Calculated properties

Formula & Symmetry & Method & Result \\
\hline
intermetallic Y$_2$ScIn$_2$ & P4/mbm & r²SCAN & plasma frequency 1.86 eV; rms Fermi velocity 2.24 ×10⁵ m/s; resistivity times mean free path 34.2 ×10⁻¹⁶ Ω m²; lowest plasma frequency 1.53 eV; highest plasma frequency 2.39 eV; resistivity times mean free path along best axis 20.0 ×10⁻¹⁶ Ω m² \\
strontium aluminum telluride (SrAl$_2$Te$_4$) & I422 & r²SCAN+rVV10 & energy above hull 13 meV/atom; cohesive energy 3.76 eV/atom; density 4.69 g/cm³; formation energy with spin-orbit coupling -0.976 eV/atom \\
BaSrCaWO$_6$ & P$\bar{1}$ & r²SCAN & density 6.29 g/cm³ \\
intermetallic Sr$_3$Pd$_4$Bi$_2$ & C2/m & r²SCAN+rVV10 & field gradient Vzz (Bi) -28.7 ×10²¹ V/m²; field gradient's asymmetry (Bi) 0.10; quadrupole coupling size (Bi) 292 MHz; highest NQR line (Bi) 48.7 MHz \\
intermetallic YNbFe$_2$ & P4/mmm & r²SCAN & plasma frequency 2.09 eV; rms Fermi velocity 1.88 ×10⁵ m/s; resistivity times mean free path 23.4 ×10⁻¹⁶ Ω m²; lowest plasma frequency 1.92 eV; highest plasma frequency 2.18 eV; resistivity times mean free path along best axis 21.4 ×10⁻¹⁶ Ω m² \\
CaFe3(CO3)4 & R3 & r²SCAN+U shifted to the HSE06 gap & refractive index at long wavelengths 1.75; electronic permittivity 3.07; refractive index at 589 nm 1.78; birefringence at long wavelengths 0.206; birefringence at 589 nm 0.221; Abbe number 41 \\
cesium rubidium cobalt chloride (CsRbCo$_2$Cl$_8$) & P$\bar{1}$ & r²SCAN+U+rVV10 & formation energy -1.26 eV/atom \\
intermetallic Sr$_2$Cu$_5$Al$_5$ & Amm2 & r²SCAN & reflectance (450 nm) 57 %; reflectance (550 nm) 61 %; reflectance (633 nm) 58 %; reflectance (650 nm) 58 % \\